[r2SCAN with HSE06's shift] Ge8S27Sb25Te40 glass (remark: a learned potential made the glass): optical constant n at 1550 nm = 3.714
[r2SCAN+rVV10] As31Ge38Te31 glass (remark: a learned potential made the glass): density = 5.263 g/cc, elastic modulus (E) = 32.1 GPa, average number of nearest neighbors per atom = 3.10, average nearest-neighbor bond length = 2.574 Å, per-atom formation energy = 0.0873 eV atom⁻¹
[r²SCAN] amorphous Zr53La34Si13 oxide (remark: a learned potential made the glass): total dielectric constant (electronic + ionic) = 21.2
[r2SCAN+rVV10] Pb0.19Al0.15La0.15Te0.51O1.66 glass (remark: a learned potential made the glass): density = 5.901 g/cc, elastic modulus (E) = 45.6 GPa, avg. CN of cations = 4.76, average nearest-neighbor bond length = 2.180 Å, per-atom formation energy = -1.85 eV atom⁻¹
[r²SCAN] Hf0.42Sc0.28Al0.22Zr0.08OxNy glass (N/(N+O) = 0.22) (remark: a learned potential made the glass): total dielectric constant (electronic + ionic) = 20.4
[r2SCAN with HSE06's shift] amorphous Ge26Se74 (remark: a learned potential made the glass; this method failed a lab check: Tauc gap, between like materials): calculated optical band gap Eg from the Tauc plot = 1.79 eV
[r2SCAN+rVV10] In0.44Ga0.28Sn0.15Si0.13O1.64 glass (remark: a learned potential made the glass): density = 5.785 g/cc, elastic modulus (E) = 99.2 GPa, avg. CN of cations = 5.13, average nearest-neighbor bond length = 2.020 Å, per-atom formation energy = -2.00 eV atom⁻¹
[r²SCAN] Hf0.48Al0.21Ge0.19Zr0.12O1.895 glass (remark: a learned potential made the glass): total dielectric constant (electronic + ionic) = 16.0